Calculated properties

Crystal	Space group	System	Method	Remark	Result
ordered Ga0.5Al0.5Sb	P-4m2, no. 115	ruthenium at the aluminum position, an ordered alloy	r2SCAN+rVV10	the spin is unsure	unpaired electron count at charge +1 0.0; unpaired electron count at charge 0 1; Ru site-projected magnetic moment inside the PAW augmentation sphere, defect charge 0 0.55 Bohr magnetons
gas-phase protolysis MoH2Cp2 + CH3CH(CH3)OH → MoH(CH3CH(CH3)O)Cp2 + H2	-	-	r2SCAN-D4//ωB97X-D3(BJ)	the same calculation in ωB97M-V missed its lab check on transition metals' reaction enthalpies	enthalpy of reaction at 298 K 14.6 kJ mol⁻¹
initially bare Mo(100), after adsorbing 2.5 H per nm²	-	removal of one surface atom as Mo(g), 0.79 nm² cell	RPBE//r2SCAN+rVV10	not checked against measurements; an upper bound; r2SCAN+rVV10's magnetism here may be an artefact	removal energy of the most easily removed site found, with surface species providing any ligands 6.13 eV
elementary step cyclo[CH2CH2CHCHCH2CHCHCH]* → cyclo[CH2CHCHCH2CHCHCHCH]* + H* on the Rh(100) surface	-	-	harmonic transition-state theory on optB88-vdW//rev-vdW-DF2	the same calculation in rev-vdW-DF2 missed its lab check on barriers	decadic logarithm of the forward rate coefficient in s⁻¹ at 200 °C 10.0; decadic logarithm of the forward rate coefficient in s⁻¹ at 300 °C 10.4; decadic logarithm of the forward rate coefficient in s⁻¹ at 400 °C 10.7; log10 k_b (s⁻¹ per site, unit coverages) at 300 °C 4.6